{"compound": "Al₂B₃N₅", "space_group": "Imm2", "system": "P = 9 GPa", "method": "r²SCANh", "calculated band gap [eV]": 4.45}
{"compound": "SrAl₄", "space_group": "I4/mmm", "system": "same cell size and shape as SrMg₄", "method": "r2SCAN meta-GGA", "calculated band gap [eV]": 0.00}